First-principles data

Within HSE, the neutral point defect Oᵢ in In₅AlP₅As (space group Cm) (36-atom cell, from the pure elements) is found to have a ΔEf of -2.29 eV.

Ag₂SnS₂Te(100) (space group Cmc2₁) (18.4 Å film) was studied in LDA, where its ionization potential (IP) equals 5.41 eV.

Within GGA-PBEsol, the neutral point defect Va_Mg (site 2 of 4) in MgZnSe₂ (magnesium zinc selenide) (space group Cm) (32-atom cell) (remark: doubtful: the moment doesn't fit the electron count, so bands are partly filled on this k-mesh) is found to have a net magnetic moment of the simulation cell (spin only) of 1.381 Bohr magnetons and a maximum local spin moment of 0.194 Bohr magnetons.

Zr₃Ti₂S₁₀ (zirconium titanium sulfide) (space group C2/m) was studied in rVV10 (remark: without LO-TO splitting), where its top zone-centre optical mode equals 350 1/cm.

The neutral point defect Va_Ba in Ba₂In₂O₅ (barium indium oxide) (space group Pmm2) (36-atom cell) was studied in PBEsol+D3(BJ) (remark: doubtful: the moment doesn't fit the electron count, so bands are partly filled on this k-mesh), where its net magnetic moment of the simulation cell (spin only) equals 1.556 Bohr magnetons and its maximum local spin moment equals 0.301 Bohr magnetons.

Within optB88-vdW, the (100) surface plane of V-W-Ru compound V₄WRu (space group Cmmm) (6.3 Å film) is found to have a theoretical band gap of 0.00 eV.

The (110) surface of MnNi2Zn (space group Fm-3m) (8.0 Å film) was studied in LDA, where its work function Φ equals 4.96 eV.

Within r²SCAN, S substituting for Cl in FrCdCl3 (space group P63/mmc) (1 in 18) is found to have a unit cell dimension a of 7.484 Å, a c-axis length of 6.509 Å, an average distance from the dopant site to its 2 nearest neighbors of 2.613 Å and a ΔV/V (per-atom volumes) of 0.432 %.

Within PET-OMat-S (machine-learned potential), Mo2Ru5 (space group R-3m) is found to have a lowest optical phonon frequency at Γ (imaginary shown as negative) of 59.90 1/cm.

Within r²SCAN, the point defect Al_Fe in thiospinel Lu₂FeS₄ (1 in 4) (remark: doubtful: the run may have ended in a false, metastable or unconverged electronic or spin state) is found to have an electronic density of states near the Fermi level (within about 0.4 eV) of 0.233 states/eV per atom, a spin polarisation near the Fermi level of -87.11 %, a net magnetic moment of the simulation cell (spin only) of 11.15 Bohr magnetons and a maximum local spin moment of 3.345 Bohr magnetons.

Within r²SCAN, the point defect Bi_Zn in LiNbO3-type ZnGeO₃ (1 in 8) is found to have a unit cell dimension a of 5.108 Å, a c-axis length of 13.19 Å, an average distance from the dopant site to its 3 nearest neighbors of 2.235 Å and a ΔV/V (per-atom volumes) of 4.764 %.

Within GGA-PBEsol, the neutral point defect Va_S (site 1 of 5) in HgZn₆S₅Se₂ (space group R3m) (42-atom cell, from the pure elements) is found to have a ΔEf of 3.69 eV.

Within GGA-PBEsol, a neutral W interstitial in MnWO4 (space group Cmcm) (36-atom cell, from the pure elements) (remark: not the ground state) is found to have a ΔEf of 4.59 eV.

Within r²SCAN, the neutral point defect Va_Tc in Rb₂TcCl₆ (rubidium technetium chloride) (space group Fm3̄m) (36-atom cell) is found to have an electronic density of states near the Fermi level (within about 0.4 eV) of 0.782 states/eV per atom.

Within BEEF-vdW, the (110) surface plane of Ag-Cu compound Ag₉Cu (space group P4/m) (9.0 Å film) (remark: doubtful: the cell, or its vacuum, may be too small for this result) is found to have a work function Φ of 4.43 eV.

GaAl₃BAs₅(010) (space group Imm2) (7.7 Å film) was studied in rMS-RPBEl, where its EA equals 4.27 eV.

The neutral point defect Siᵢ in Sn₂Si₄C₅Ge (space group P2) (24-atom cell) was studied in rMGGAC, where its theoretical maximum gap around the Fermi energy equals 0.265 eV and its theoretical energy gap between occupied and unoccupied states equals 0.265 eV.

Within MACE-MPA-0 (machine-learned potential), the (100) surface of FePd2Ni5 (space group I4/mmm) (9.1 Å film) is found to have an E_surf of 2.07 J/m2.

ZrTi₇C₄ (zirconium titanium carbide) (space group Pm) was studied in r2SCAN+SOC, where its electronic density of states near the Fermi level (within about 0.4 eV) equals 0.622 states/eV per atom.

The neutral point defect Baᵢ in Ba₂PdAu₆Si (barium palladium gold silicide) (space group R3̄m) (30-atom cell) was studied in r²SCAN, where its electronic density of states near the Fermi level (within about 0.4 eV) equals 0.380 states/eV per atom.

UNCl (space group P4/nmm) was studied in GGA-PBEsol, where its maximum local spin moment equals 1.949 Bohr magnetons.

Within PET-OMAD-S (machine-learned potential), Pd substituting for Cu (10-fold site) in Ir2Cu3Al5 (space group C2/m) (1 in 12) is found to have a substitution energy of -0.86 eV.

The (010) surface of RbKPt2O4 (space group Amm2) (4.7 Å film) was studied in GGA-PBEsol, where its E_surf equals 0.16 J/m2.

Within r2SCAN+SOC, the (101) surface plane of CaTaGe (calcium tantalum germanide) (space group P4/nmm) (10.8 Å film) is found to have an electronic density of states near the Fermi level (within about 0.2 eV) of 0.547 states/eV per atom.